DFT results

r²SCAN gives the (11-20) surface plane of NaLiCl2 (space group R-3m, no. 166) (11.3-Å-thick slab) a calculated band-gap energy of 5.6 eV.

HSEsol gives the (100) surface plane of TiWO5 (space group Pmn21, no. 31) (9.5-Å-thick slab) a calculated band-gap energy of 2.4 eV.

In the lab, bulk Si3N4 (amorphous) shows a band gap of 5.0 eV (298 K). r²SCAN gives the (0001) surface plane of beta-Si3N4 (space group P63/m, no. 176) (4.4-Å-thick slab) a calculated band-gap energy of 1.6 eV.

GGA-PBE predicts that the (11-20) surface plane of BaSrCuO2Br (space group R3m, no. 160) (6.1-Å-thick slab) has a calculated band-gap energy of 1.3 eV.

When bulk BN (h-BN, P63/mmc) is measured, the band gap is 6.1 eV. HSE predicts that the (10-10) surface plane of wurtzite BN (11.1-Å-thick slab) has a calculated band-gap energy of 5.2 eV.

DFT-LDA gives the (100) surface plane of Li3Cl2I (space group I4/mmm, no. 139) (5.8-Å-thick slab) (remark: doubtful: the cell's symmetry or starting geometry may have kept it from a lower structure) a calculated band-gap energy of 2.4 eV.

vdW-DF-cx predicts that a sheet of MoReS4 (space group Pm) (1 layer) has a calculated band-gap energy of 0.0 eV.

HSE06@PBE gives the (10-10) surface of KAlMo2O8 (space group P-3m1) (4.9 Å film) a calculated band-gap energy of 2.0 eV.

GGA-PBEsol gives MgCd2C3N6 (space group C2/m, no. 12) a calculated band-gap energy of 2.4 eV.

DFT-LDA gives the (101) surface of PdNi2 (space group I4/mmm) (5.2 Å film) a calculated band-gap energy of 0.0 eV.

GGA-PBE predicts that monoclinic CaC2-II has a calculated band-gap energy of 1.8 eV.

AM05 predicts that K2La2ZrSn3O12 (space group I4mm, no. 107) has a calculated band-gap energy of 2.5 eV.